DFT results

[rev-vdW-DF2 on r2SCAN+rVV10 geometries] vitreous Si₂N₂O, reaction Si-N + HF → Si-F + H-N of one molecule with one Si-N bond, at a typical 1.75 Å bond making Si–N–Si angles of 109° and 121°, target Si bonded to 4 N, leaving N to 3 Si (remark: barely checked against measurements; a learned potential made the glass; probably about 0.2 eV too low, to judge by coupled cluster on molecules; the attacked bond doesn't fully break): transition state energy ETS (referenced to the free gas and pristine glass) = 1.58 eV, reaction barrier measured from the molecule's most stable state beside the bond = 1.91 eV
[HSE06-D3(BJ)//r2SCAN+rVV10] amorphous HfO2 with 6.7 OH per nm², reaction O-H* + Ti(NMe2)4 → O-Ti(NMe2)3* + HNMe2 (Ti(NMe2)4 = tetrakis(dimethylamido)titanium), 1.19 nm² cell (remark: r2SCAN+rVV10 missed its lab check on barriers; one patch of a glass that a learned potential made; other bonds change too): transition-state energy relative to the separated reactants = -1.53 eV
[r2SCAN+rVV10] bare ruthenium(0001), reaction HfCp(OMe)3 → C8H13HfO3* + H* (by C-H scission; HfCp(OMe)3 = (cyclopentadienyl)trimethoxohafnium) at a full inhibitor layer of bis(dimethylamino)dimethylsilane (bound by SiMe2(NMe2)2 → SiC6H17N2* + ½ H2; 1.9 per nm²), less one molecule per cell,, 1.57 nm² of surface per supercell (remark: not checked against measurements): transition-state energy relative to the separated reactants = -1.12 eV, activation energy Ea referenced to the adsorbed state = 0.56 eV, ΔETS = ETS(with inhibitor) − ETS(without inhibitor), best site on each surface = 1.36 eV, E(adsorbed products) − E(separated reactants) = -1.82 eV
[optB88-vdW//r2SCAN+rVV10] bare W(110), reaction [C2H5O]* + Mo(PhEt)2 → [C2H5O]Mo(PhEt)* + PhEt (Mo(PhEt)2 = bis(ethylbenzene)molybdenum) at a full inhibitor layer of ethanol (bound by EtOH → C2H5O* + ½ H2; 6.7 per nm²), less one molecule per cell,, 1.48 nm² cell (remark: not checked against measurements; from a constrained structure, not a true saddle; the reference layer relaxed to a lower form): transition-state energy relative to the separated reactants = 2.34 eV, activation energy Ea referenced to the adsorbed state = 3.00 eV